Simulation summary

Compound  Space group  System  Functional  Remark  Result
ordered Hf0.5Zr0.5O2  Pc  substitutional Ag impurity at the Hf site (AgHf), polar orthorhombic phase, Hf and Zr in alternate (001) planes, charge +1, spin 1, about C1 symmetry, nucleus: Zr with 7 O at 2.02 to 2.26 Å, 4.37 Å from the atom with the most spin  PBEsol on HSE06 geometries  hardly checked against measurements for such a metal; a lower, rearranged state exists; the isotropic part is numerically unsure by about 3 MHz; the isotropic part lacks core polarization  ⁹¹Zr Fermi contact term A_iso 5.85 MHz
the aqueous oxidation of the Si-Si bond of SiH2(OH)-SiH3 (a cluster model of silicon) by peracetic acid with HF  -  3 further explicit waters, etchant at 1 mol/L, its parts already together, multistep oxidation  ωB97M-V/SMD//B3LYP-D4  this method missed its lab check  ΔE_el(separated reactants → reactant complex) -35.8 kJ/mol; E_elec rel. to isolated reactants (TS1, Si-O formation/H transfer) 11.2 kJ/mol; adduct-intermediate electronic energy measured from the reactants at infinite separation 8.7 kJ/mol; electronic energy of the second transition state relative to the separated reactants (Si-O forms, Si-Si breaks, O-O breaks and 3 H transfers) 28.6 kJ/mol; electronic energy of the product complex relative to the isolated reactants -585.1 kJ/mol